First-principles data

Calculations on the Hᵢ–Al_Zn complex in cubic ZnS (in its lowest form at each charge) with HSE06 (remark: the pair may not be bound; it may have changed its form; not checked against measurements) yield a change in formation energy at -2% biaxial strain in the (001) plane in the most favourable orientation (charge +2, Fermi level at the valence band top) of 217 meV.